formula	space group	case	functional	remark	ΔEf relative to substitutional C on the Si sublattice [eV]
cubic nickel disilicide	Fm-3m, #225	C at a vacancy of Ni near Ni on Si's site	DFT (r2SCAN)	not checked against measurements; the real crystal may never be dilute in its defects; may not be converged with the cell's size; may depend on the cell's size	-0.71